With harmonic transition-state theory on rev-vdW-DF2, we obtain for the Langmuir–Hinshelwood step Ni(tmeda)Cl₂* + Al* → Ni(tmeda)Cl* + AlCl* on Ni(111) (tmeda: tetramethylethylenediamine) (remark: this method missed its lab check on barriers; no saddle was found on the path; further bonds break past the saddle) a log10(k_f/s⁻¹) at 200 °C, per site at unit coverages of 12.5, a log10(k_f/s⁻¹) at 300 °C, per site at unit coverages of 12.7, a log10(k_f/s⁻¹) at 400 °C, per site at unit coverages of 12.8 and a log10 of the reverse rate constant in s⁻¹ at 300 °C, per site at unit coverages of -2.1.